Calculated properties

Within r2SCAN, Al2IrZn [P4_2/mnm] is found to have a density of 7.50 g/cm³, a cohesive energy of 4.56 eV/atom and a states at Fermi level of 0.041 per eV per atom.
Within r2SCAN+U, R-MnO2 is found to have a density of 4.83 g/cm³. In the lab, it shows a density of 4.83 g/cm³ (ramsdellite, measured specific gravity).